Simulation summary

When an O vacancy near the interface of amorphous Al2O3 on amorphous SiO2 (5.9 Å into the amorphous SiO2 from interface 1, at a site bonded to 2 Si) is calculated with HSE06 (remark: one site in one model; not converged with the cell's size; this method missed its lab check), the energy of the vertical +2 → +1 charge transition level measured from the valence band edge of amorphous Al₂O₃ is 4.64 eV, the relaxation energy after the vertical transition from charge +2 to +1 is 2.28 eV, the energy of the vertical +1 → +2 charge transition level measured from the valence band edge of amorphous Al₂O₃ is 0.28 eV, the relaxation energy after the vertical transition from charge +1 to +2 is 2.08 eV and the mass-weighted structural difference between the equilibrium geometries in charge states +2 and +1 is 4.7 amu^½ Å.